Computed values

## amorphous In-Ga-Zn-O (In:Ga:Zn = 3:2:1), Ga atom (bonded to 4 O at 1.83 to 1.89 Å), defect-free, quenched sample 3
HSE06 on r²SCAN geometries results
remark: such values missed their lab check; a learned potential made the glass
quadrupole coupling C_Q of ⁷¹Ga: -17.5 MHz

## amorphous InGaO_x (In/Ga = 1/5), Ga atom (bonded to 4 O; 2.87 Å from the defect) at interstitial H (charge -1; as H on metal; nearest metals Ga at 1.5 Å, Ga at 2.3 Å, Ga at 2.9 Å, Ga at 3.3 Å and In at 3.4 Å)
HSE06 on r²SCAN geometries results
remark: such values missed their lab check; a learned potential made the glass; usually not the lowest form at this charge
quadrupole coupling C_Q of ⁷¹Ga: -26.9 MHz

## amorphous In-Ga-Zn oxide (In:Ga:Zn = 2:3:1), Ga atom (bonded to 4 O; 2.32 Å from the defect) at interstitial H (charge -1; as a hydroxyl; nearest metals Ga at 2.3 Å, Ga at 2.4 Å, In at 2.7 Å, In at 2.8 Å and In at 3.0 Å)
HSE06 on r²SCAN geometries results
remark: such values missed their lab check; a learned potential made the glass; metals trap two of the electrons, and in HSE06 such forms are almost never as stable as charge +1; includes a lasting rearrangement of the glass
quadrupole coupling C_Q of ⁷¹Ga: 7.9 MHz

## a-Ga₂O₃, Ga atom (bonded to 5 O; 3.37 Å from the defect) at interstitial H (charge -1; as a hydroxyl; nearest metals Ga at 2.5 Å, Ga at 2.6 Å, Ga at 3.1 Å, Ga at 3.1 Å and Ga at 3.2 Å)
LAK on r²SCAN geometries results
remark: such values missed their lab check; a learned potential made the glass; metals trap two of the electrons; includes a lasting rearrangement of the glass
quadrupole coupling C_Q of ⁷¹Ga: -9.2 MHz

## amorphous InGaO_x (In/Ga = 1/2), Ga atom (bonded to 4 O; to 5 O without the defect; 2.11 Å from the defect) at an O vacancy (charge +2; the missing O was bonded to 3 Ga; nearest metals Ga at 1.8 Å, Ga at 2.1 Å, Ga at 2.8 Å, In at 3.1 Å and Ga at 3.5 Å)
r²SCAN results
remark: such values missed their lab check; a learned potential made the glass
quadrupole coupling C_Q of ⁷¹Ga: -21.7 MHz
field-gradient asymmetry η: 0.61

## amorphous In-Ga-Zn oxide (In:Ga:Zn = 2:1:3), Ga atom (bonded to 4 O at 1.83 to 1.94 Å), defect-free, quenched sample 5
r²SCAN results
remark: such values missed their lab check; a learned potential made the glass
quadrupole coupling C_Q of ⁷¹Ga: 17.3 MHz
field-gradient asymmetry η: 0.49

## amorphous In-Ga-Zn oxide (In:Ga:Zn = 1:1:2), Ga atom (bonded to 4 O; 3.16 Å from the defect) at an O vacancy holding one H (charge +1; as H on metal; the missing O was bonded to 1 In and 2 Zn; nearest metals Zn at 1.9 Å, Zn at 1.9 Å, In at 2.8 Å, Ga at 3.2 Å and Ga at 3.4 Å)
LAK on r²SCAN geometries results
remark: such values missed their lab check; a learned potential made the glass
quadrupole coupling C_Q of ⁷¹Ga: 30.8 MHz

## amorphous InGaO_x (In/Ga = 1/1), Ga atom (bonded to 4 O at 1.82 to 1.89 Å), defect-free, quenched sample 7
HSE06 on r²SCAN geometries results
remark: such values missed their lab check; a learned potential made the glass
quadrupole coupling C_Q of ⁷¹Ga: 13.2 MHz

## amorphous GaZnO_x (Ga/Zn = 1/5), Ga atom (bonded to 4 O at 1.82 to 1.88 Å) (the lower in coupling of 2 such), defect-free, quenched sample 7
r²SCAN results
remark: such values missed their lab check; a learned potential made the glass
quadrupole coupling C_Q of ⁷¹Ga: 9.4 MHz
field-gradient asymmetry η: 0.49

## amorphous Ga-Zn oxide (Ga:Zn = 1:2), Ga atom (with a share of the trapped electrons; neighbours O at 1.87, 1.89 and 1.93 Å; nearest metal Zn at 2.43 Å; 4.1 Å from the defect) at interstitial H (charge -1; as a hydroxyl; nearest metals Ga at 2.3 Å, Zn at 2.4 Å, Zn at 2.6 Å, Zn at 2.7 Å and Zn at 3.0 Å)
r²SCAN results
remark: such values missed their lab check; a learned potential made the glass; metals trap two of the electrons, and in HSE06 such forms are almost never as stable as charge +1; includes a lasting rearrangement of the glass
quadrupole coupling C_Q of ⁷¹Ga: -14.9 MHz
field-gradient asymmetry η: 0.86

## amorphous In-Ga-Zn-O (In:Ga:Zn = 5:1:3), Ga atom (bonded to 5 O; 3.63 Å from the defect) at interstitial H (charge +1; as a hydroxyl; nearest metals Zn at 2.3 Å, Zn at 2.4 Å, Zn at 2.6 Å, In at 2.8 Å and Zn at 3.0 Å)
LAK on r²SCAN geometries results
remark: such values missed their lab check; a learned potential made the glass
quadrupole coupling C_Q of ⁷¹Ga: 12.6 MHz

## amorphous In-Ga-Zn-O (In:Ga:Zn = 1:3:2), Ga atom (bonded to 4 O at 1.82 to 2.00 Å), defect-free, quenched sample 6
r²SCAN results
remark: such values missed their lab check; a learned potential made the glass
quadrupole coupling C_Q of ⁷¹Ga: 26.2 MHz
field-gradient asymmetry η: 0.46

## amorphous GaZnO_x (Ga/Zn = 1/1), Ga atom (bonded to 5 O at 1.90 to 2.09 Å), defect-free, quenched sample 7
r²SCAN results
remark: such values missed their lab check; a learned potential made the glass
quadrupole coupling C_Q of ⁷¹Ga: -18.4 MHz
field-gradient asymmetry η: 0.79

## amorphous GaZnO_x (Ga/Zn = 5/1), Ga atom (bonded to 4 O at 1.83 to 1.87 Å) (the lower in coupling of 2 such), defect-free, quenched sample 8
HSE06 on r²SCAN geometries results
remark: such values missed their lab check; a learned potential made the glass
quadrupole coupling C_Q of ⁷¹Ga: -9.0 MHz

## amorphous InGaO_x (In/Ga = 3/1), Ga atom (bonded to 4 O; 3.61 Å from the defect) at an O vacancy (charge 0; the missing O was bonded to 3 In; nearest metals In at 1.6 Å, In at 1.8 Å, In at 2.3 Å, Ga at 3.6 Å and In at 3.8 Å)
r²SCAN results
remark: such values missed their lab check; a learned potential made the glass
quadrupole coupling C_Q of ⁷¹Ga: -9.4 MHz
field-gradient asymmetry η: 0.67

## amorphous In-Ga-Zn-O (In:Ga:Zn = 1:4:1), Ga atom (bonded to 4 O at 1.82 to 1.89 Å), defect-free, quenched sample 5
HSE06 on r²SCAN geometries results
remark: such values missed their lab check; a learned potential made the glass
quadrupole coupling C_Q of ⁷¹Ga: -15.6 MHz